Crystal  Symmetry  System  Method  Remark  Substitution energy [eV]
K2Se  I4/mmm  Bi substituting for Se, under +1.5% of biaxial strain in the (001) plane, 1 in 8  BLYP+D3(BJ)  doubtful: it includes the strain energy of another functional's geometry  3.6
monoclinic BiSbSe2Te  Cm  Cl at the Se position (Cl_Se) (site 1 of 4), 1-in-12 replacement  DFT (LDA)  doubtful: it includes the strain energy of another functional's geometry  -0.4
trigonal TiMoC  P3m1  B at the C position (B_C), 1-in-9 replacement  vdW-DF  doubtful: it includes the strain energy of another functional's geometry  0.8
tetragonal GeSiO4  P-421m  Sb at the Ge position (Sb_Ge), 1-in-4 replacement  PET-MAD-S 1.6 (machine-learned potential)  -  2.7
rhombohedral AlInGa2O6  R3  Sn at the Al position (Sn_Al), 1-in-4 replacement  DFT-PBEsol  -  5.0
monoclinic SnGe2Si2  Cm  P at the Si position (P_Si) (site 3 of 4), 1-in-12 replacement  DFT-PBE  doubtful  0.2
Mg7Li  P-6m2  Ag substituting for Mg (site 2 of 3), 1 in 21  SevenNet-0 (machine-learned potential)  -  -0.4
hexagonal HCdOCl  P63mc  S at the Cl position (S_Cl), 1-in-8 replacement  DFT-PBE  -  2.7
In3GaN3As  Cm  C substituting for N (site 2 of 3), under +1% of biaxial strain in the (11-20) plane (on the ordered crystal's own axes), 1 in 12  optB88-vdW  doubtful: it includes the strain energy of another functional's geometry  2.2
trigonal Al3P2As  P3m1  Te at the As position (Te_As), 1-in-4 replacement  PET-OMat-S (machine-learned potential)  -  0.7
AlN  -  Sc at the Al position (Sc_Al), 1-in-18 replacement  revPBE  doubtful: it includes the strain energy of another functional's geometry  -0.1
hexagonal HgZn2S3  P63mc  In at the Hg position (In_Hg), 1-in-6 replacement  DFT-PBE  -  -0.3
trigonal TiSnS3Se  P3m1  Sb at the Se position (Sb_Se), 1-in-4 replacement  DFT (LDA)  doubtful: it includes the strain energy of another functional's geometry  1.8
monoclinic W4Ge3Si5  Cm  Zr at the W position (Zr_W) (site 2 of 4), 1-in-12 replacement  optB88-vdW  doubtful: it includes the strain energy of another functional's geometry  -1.1
cubic PbGe  F-43m  As at the Ge position (As_Ge), 1-in-16 replacement  DFT-PBE  -  -0.2
tetragonal TlInSe2  I4/mcm  Sn substituting for In, 1 in 8  revTPSS  doubtful: it includes the strain energy of another functional's geometry  0.9
trigonal Mg3CdZn2O6  P3m1  In at the Zn position (In_Zn) (site 2 of 2), 1-in-6 replacement  DFT-PBE  doubtful  0.8
YSc2N3  P-3m1  Ti substituting for Sc, 1 in 8  PET-OMat-S (machine-learned potential)  -  0.4
tetragonal Ga2SbBi  I-42d  Te at the Bi position (Te_Bi), 1-in-8 replacement  BLYP+D3  doubtful  -0.6
hexagonal RuBr3  P63/mcm  I at the Br position (I_Br), 1-in-18 replacement  r2SCAN+rVV10  doubtful: it includes the strain energy of another functional's geometry  0.3
monoclinic Sc2In2GaN5  Cm  S at the N position (S_N) (site 4 of 5), 1-in-15 replacement  DFT-r2SCAN  -  1.6
monoclinic Sc2InGaO6  Cm  F at the O position (F_O) (next to 1 Ga), 1-in-18 replacement  r2SCAN+D3(BJ)  doubtful: this method may have relaxed the cell to another structure than the given one  1.0
hexagonal HfTiB4  P6/mmm  vanadium at the Ti position, 1-in-4 replacement  LAK  doubtful: it includes the strain energy of another functional's geometry  1.2
orthorhombic Au2In2SnSb  Pmm2  Ag at the In position (Ag_In) (site 1 of 4), 1-in-8 replacement  SevenNet-0 (machine-learned potential)  -  0.2
tausonite (SrTiO3)  -  Cl at the O position (Cl_O), 1-in-24 replacement  r2SCAN+D3(BJ)-ATM  doubtful  4.1
W2B  I4/mcm  Ta substituting for W, 1 in 16  DFT (LDA)  doubtful: it includes the strain energy of another functional's geometry  -0.5
triclinic GaAl3As4  P1  Mg at the Ga position (Mg_Ga), 1-in-4 replacement  DFT-PBEsol  -  0.5
CaF2  Fm-3m  S substituting for F, 1 in 32  DFT-r2SCAN  -  7.6
GeSi2C2Sn  P3m1  Al substituting for Ge, 1 in 4  DFT-PBE  doubtful  0.3
rhombohedral CaPbS2  R-3m  Bi at the S position (Bi_S), 1-in-14 replacement  DFT (LDA)  doubtful: it includes the strain energy of another functional's geometry  3.7
orthorhombic Pb4SSe2Te  Pmmm  As at the S position (As_S), 1-in-4 replacement  DFT-PBEsol  doubtful  1.5
hexagonal Ti3Si3N8  P-6  Sb at the Ti position (Sb_Ti), 1-in-6 replacement  DFT-PBE  doubtful: it includes the strain energy of another functional's geometry  6.0